DFT results

## CuPt-ordered GaAs0.5Sb0.5(11-20) [R3m], 8.3 Å thick layer
RPBE results
electron affinity: 3.80 eV

## CoNiSi4(11-20) [R-3m], 5.7 Å thick layer
WC results
work function: 4.81 eV

## InBAl8As6Sb4 [Pm]
PET-OMAD-S (machine-learned potential) results
bulk modulus: 59 GPa

## HfPtS2Se2 [Imm2], Ta substituting for Hf, 1 in 4
PET-OMAD-S (machine-learned potential) results
substitution energy: 1.22 eV